First-principles data

* β-Ga2O3 [C2/m], Fe(Ga)–Al(Ga) complex, 0 charge state, spin-5/2, at Ga sites with 6 and 6 O neighbors at average distances of 2.00 and 2.00 Å respectively, near-C1 symmetry: HSE06 total net spin on aluminum atoms 0.00 electrons, total net spin on iron atoms 4.31 electrons, total net spin on gallium atoms 0.03 electrons, total net spin on oxygen atoms 0.66 electrons
* bimolecular oxidative-addition reaction between MoI4(g) and CH4(g) producing MoH(CH3)I4(g): transition-state theory with Eckart tunneling on r²SCAN-D4//ωB97X-D3(BJ) (remark: the same calculation in ωB97M-V missed its lab check on rates; needs a change of spin, so may be far slower; may be far slower at low pressure; a path in another spin may be far faster) log10 of the HPL rate coefficient (cm³ molecule⁻¹ s⁻¹) on the singlet PES at 100 °C -41.1, log10 of the HPL rate coefficient (cm³ molecule⁻¹ s⁻¹) on the singlet PES at 200 °C -35.0, log10 of the HPL rate coefficient (cm³ molecule⁻¹ s⁻¹) on the singlet PES at 300 °C -31.1, log10 of the HPL rate coefficient (cm³ molecule⁻¹ s⁻¹) on the singlet PES at 400 °C -28.2
* Pb2ZrTiO6 [R3m], Pt on Pb's site, on the 3a site with 9 O neighbours at a mean 2.77 Å: r²SCAN with HSE06 band edges (remark: a further charge may be stable) upper limit of the stable charge-state range 4 e, lowest stable defect charge state 0.00 e
* SrTiO3 [Pm-3m], (110) cleavage, cubic perovskite, a cut that splits one atomic plane's atoms between the two sides, O outermost on both sides: PBEsol on rescaled r²SCAN geometries (remark: not checked against measurements; in r2SCAN the structure is unstable, or nearly so, even before it's strained; this cut was chosen for its relaxed work, and a flat one may break fewer bonds) sum of the unrelaxed surface energies of the two cleavage faces (γ1 + γ2) 4.47 J m⁻², ideal cleavage strength (rigid separation, estimated at the opening where the r2SCAN stress peaks) 30.6 GPa
* anatase (TiO2), Bi(Ti), total magnetic moment 0 μB for q = +1 and 1 μB for q = 0: HSE06 (remark: one charge is never the lowest (negative U)) ΔQ (+1/0) 1.47 amu^½ Å, largest single-atom relaxation between charge states +1 and 0 0.12 Å
* B4C [Cm], interstitial Li: r2SCAN (remark: this charge state isn't settled) Bader charge on Li for defect charge state q = -1 0.84 e
* cubic BN, C(N)–C(N) complex, charge +1, spin 1/2, about C2v symmetry, nucleus: N with 4 B at 1.51 to 1.59 Å, 2.74 Å from the atom with the most spin, mean of 4 alike: r²SCAN on HSE06 geometries CQ(¹⁴N) 0.39 MHz, Voronoi atomic spin population ρ 0.018 electrons
* a-InGaZnO4 (low density, 5.24 g/cc), O atom (neighbours Ga at 1.88 Å (which has 4 O), In at 2.10 Å (6 O), Zn at 2.22 Å (5 O), In at 2.36 Å (5 O); 2.82 Å from the defect) at an O vacancy (charge +2; the missing O was bonded to 1 In, 1 Ga and 2 Zn; nearest metals In at 2.3 Å, Zn at 2.4 Å, Zn at 2.5 Å, Ga at 2.8 Å and Zn at 3.4 Å), 1 eV broadening applied, energy calibrant: measured ZnO peak: LAK with a full core hole on r²SCAN geometries (remark: not checked against measurements; a learned potential made the glass) cross section at the 1st of 3 maxima in the O K-edge NEXAFS spectrum 0.96 Mb, O K-edge absorption cross section at the 2nd of 3 peaks 0.72 Mb, peak absorption cross section σ_peak at the oxygen K edge (3rd peak out of 3) 0.41 Mb
* Ta2C [P-3m1], vacancy-assisted Zr migration, on the Ta sublattice, in a pair with one Ta vacancy: PBEsol on r²SCAN geometries (remark: the same calculation in r2SCAN missed its lab check) diffusion activation energy at constant vacancy concentration 3.14 eV
* amorphous 1:1:4 indium-gallium-zinc oxide, Zn atom (bonded to 4 O; 3.68 Å from the defect) (the lower in shift of 2 such) at interstitial H (charge +1; as a hydroxyl; nearest metals Zn at 2.4 Å, Zn at 2.5 Å, Zn at 2.5 Å, Zn at 2.7 Å and In at 3.2 Å): r2SCAN (remark: not checked against measurements; a learned potential made the glass; without the cell's charged background, about 0.2 eV higher per unit of positive charge; with the core hole its sign may differ) initial-state zinc 1s core-electron binding energy minus its mean value in the film without defects 0.24 eV, Zn 1s binding energy shift in the initial-state approximation, relative to the same atom without the defect 0.03 eV
* monoclinic HfO2(001) hydroxylated to 7.6 bridging OH nm⁻², ordered monolayer of the silanetriol C10H7F17O3Si (O-H* + R-Si(OH)3 → O-Si(OH)2R* + H2O, R = 1H,1H,2H,2H-perfluorodecyl): r²SCAN+rVV10 on rev-vdW-DF2 geometries (remark: this kind of calculation missed its lab check; the silanes aren't cross-linked) more stable of the coverages 2.53 and 3.79 by energy per molecule 3.79 molecules/nm²
* Ge(110) bearing one H per top Ge atom, following adsorption of 2.9 HCl per nm², in-plane supercell area: 1.36 nm2: r²SCAN+rVV10 (remark: a rebuilt layer, which a real surface needn't reach) number of severed backbonds in the slab cell 4
* Mo2C [Pbcn], vacancy-assisted La migration, on the Mo site, paired with a V_Mo, axes a < c < b: optB86b-vdW on r²SCAN geometries (remark: the same calculation in r2SCAN missed its lab check) diffusion activation energy at constant vacancy concentration 1.84 eV
* tetragonal SnO, H(i)–V(O) complex, charge +1, Cs but nearly D2d symmetry, local vibrational mode: the highest of 3: RPBE at r²SCAN's lattice (remark: the H fills the vacancy) harmonic vibrational frequency (72-site supercell, single k-point) 843 cm⁻¹
* PH3 adsorbed on bare Ru(10-10), coverage 1.09 per nm², intact: vdW-DF2 (remark: at best metastable, as a reacted form is lower in r2SCAN+rVV10) closest bonding distance of adsorbate P to surface Ru 2.36 Å
* interstitial O in amorphous In2O3, at a site where it rests at charge 0 as a peroxide ion, with O bonded to In at 2.15 Å, In at 2.40 Å, and O bonded to In at 2.20 Å, In at 2.23 Å, In at 2.26 Å: HSE06 (remark: a learned potential made the glass; not checked against measurements, and a related check on crystals missed; the RPA puts such levels lower in energy; one site in one model) charge-state transition level (0/2-) under the CBM 0.50 eV
* pristine Re(0001), ordered monolayer of the amine C6H7N (R-NH2 → RNH2*, R = phenyl), 2-molecule cell, 3.81 molecules/nm²: BEEF-vdW on rev-vdW-DF2 geometries (remark: not checked against measurements) Φ_bare 5.23 eV
* the gas-phase ion-pair formation e⁻ + Co(C2Me2)(CO)2(NO) → Co(CO)2(NO)⁻ + MeC≡CMe⁺ + e⁻, C2Me2: 2-butyne: ωB97M-V//ωB97X-D3(BJ) (remark: not checked against measurements; spin-contaminated) 0 K thermochemical limit for the reaction 8.49 eV
* the intermediate in the aqueous cleavage of the Si-C bond of Si(OH)3-CH3 (a cluster model of a low-k organosilicate) by OH⁻, 6 further explicit waters, etchant at 1 mol/L, associative path; at this point: adduct: B3LYP-D4/C-PCM length of the Si–C bond to the leaving group 1.888 Å
* OH-terminated α-cristobalite SiO2(101) bearing 4.9 single Si–OH groups per square nanometer, C atom (in C8H23OSb2Si2; bonded to 3 H and Si; one of 6 alike) of the adsorbed product of the step O-Sb(OEt)2* + Sb(SiMe3)3 → O-Sb(OEt)(Sb(SiMe3)2)* + SiMe3(OEt) (earlier: Sb(OEt)3 binds at O-H and loses OEt as EtOH), at a coverage of 0.61/nm²: r²SCAN+rVV10 (remark: the product may have lower forms) d_C-H 1.09 Å, d_C-Si 1.87 Å, Δz above the uppermost heavy atom of the adsorbate-free surface 4.1 Å
* adsorbate-free wurtzite-type ZnO(10-10), Si atom (in Cl3Si; bonded to 3 Cl, and to Zn of the surface) of the adsorbed product of the step Si2Cl6 → SiCl3* + SiCl3* (SiCl3 = trichlorosilyl), at a coverage of 0.75/nm²: r²SCAN+rVV10 (remark: the product may have lower forms) shortest Si–Cl bond length 2.06 Å, longest Si–Cl bond length 2.17 Å, length of the Si-Zn bond to the substrate 2.39 Å, Δz above the uppermost heavy atom of the adsorbate-free surface 2.4 Å
* chd adsorbed on Ir(111) precovered with 6.8 Cl per nm², 1.03 nm² cell, chd: 1,3-cyclohexadiene: RPBE//rev-vdW-DF2 (remark: the same calculation in rev-vdW-DF2 missed its lab check on clean surfaces) adsorption energy, with more negative values meaning stronger binding 1.06 eV, adsorption energy difference from the bare surface (positive if weaker) 1.87 eV
* 4H-SiC, Ti(Si)–F(C) complex, 4H polytype, charge -1, on the C site with 4 Si at 1.89 Å and the Si site with 4 C at 1.89 to 1.90 Å, atom: F with 1 Si at 1.60 Å and 1 Ti at 2.04 Å, part of the defect: r²SCAN ΔSCF (remark: such values missed their lab check, which had only other elements) F 1s binding energy minus that of fluorine substituting for carbon in charge state +1 -1.54 eV, F 1s BE shift due to initial-state effects, relative to the F-on-C defect at q = +1 -1.75 eV, final-state relaxation contribution to the F 1s BE shift (reference: F on the C sublattice at charge +1) 0.21 eV
* vapor-phase ligand metathesis of TaF5 with Ga(CH3)3 giving Ta(CH3)F4 and Ga(CH3)2F: r²SCAN-D4//ωB97X-D3(BJ) (remark: not checked against measurements) ΔH of reaction at 298 K 36.4 kJ/mol